Computed values

Si at the Σ19 (331)[1-10] symmetric tilt grain boundary in fcc Cu, substituting for Cu 1.8 Å from the boundary plane, one solute atom per 1.11 nm² / DFT-r2SCAN (remark: this method missed its lab check) / dopant or impurity segregation energy, bulk Cu substitutional site as zero (negative if trapped): -0.15 eV
interfacial Br in the Cu(111)/Si3N4(0001) coincidence interface (beta polymorph of Si3N4), areal solute density 1/0.50 nm⁻², commensurate 9:1 surface cells, θ = 0°, ε(Si3N4) = -0.3%, -0.3% / DFT-PBEsol (remark: not checked against measurements; an idealized interface, with no sites tried inside the Si3N4) / E_seg at the most favorable segregation site, relative to a substitutional site in bulk Cu (negative if bound): -1.32 eV